Calculated properties

According to DFT (r2SCAN), NiRh4Ir (Cmc2_1) has a site moments (Ni) of 0.94 μB and a site moments (Ir) of 0.26 μB.

At the DFT (r2SCAN) level, MnFeN2 (I-42d) shows a site moments (Mn) of -2.50 μB, a site moments (Fe) of 3.21 μB and a site moments (N) of 0.19 μB.

At the DFT (r2SCAN) level, TaNbVRh (P4mm) shows a site moments (Ta) of -0.05 μB, a site moments (Nb) of -0.06 μB and a site moments (V) of 0.43 μB.

According to r2SCAN+rVV10, Sr2LaSb2 (P-3m1) has a site moments (La) of 0.05 μB and a site moments (Sr) of 0.04 μB.

According to DFT (r2SCAN), MnNi6Zn (P-6m2) has a site moments (Mn) of 3.56 μB and a site moments (Zn) of -0.04 μB.

According to r2SCAN+rVV10, Ba3MgUS6 (R-3c) has a site moments (U) of 1.90 μB.

According to DFT (r2SCAN), Ni2PtZn (I-4m2) has a site moments (Pt) of 0.19 μB.

At the DFT (r2SCAN) level, Ni2RhGa (P4/mmm) shows a site moments (Ni) of 0.61 μB and a site moments (Rh) of 0.28 μB.

At the DFT (r2SCAN) level, Fe7Co (Pmmm) shows a site moments (Co) of 1.91 μB.

At the r2SCAN+U level, RbV(SO4)2 (R-3) shows a site moments (V) of 1.58 μB.

At the r2SCAN+U+rVV10 level, KAg2MnCl6 (P1) shows a site moments (Mn) of 4.47 μB.

At the r2SCAN+U level, TlNiO3 (Pnma) shows a site moments (Ni) of 1.20 μB.